Calculated properties

Within DFT (PBEsol), Zr2Sn (P63/mmc) is found to have a second-order elastic constant C44 of 48.09 GPa, a νH of 0.285, a vL (polycrystal) of 5.000 km s⁻¹, a shear sound speed (polycrystalline) of 2.740 km s⁻¹ and an elastic Debye temperature θD of 327.6 K. BaSrS₂O₈ (P3̄m1) was studied in SevenNet-l3i5+D3(BJ) (machine-learned potential), where its second-order elastic constant C44 equals 26.53 GPa and its νH equals 0.334.